Computed values

Bis(ethylbenzene)molybdenum adsorbed on a full inhibitor layer of aniline (bound by aniline → C6H6N* + ½ H2; 2.7 per nm²) on bare W(110) (1.48 nm² cell, gas at 10 Pa) was studied in transition-state theory on optB88-vdW//r²SCAN+rVV10 (remark: not checked against measurements; a structure isn't fully relaxed; with estimated vibrations), where its log10 θeq of the intact molecule at 250 °C, neglecting reactions equals -4.2.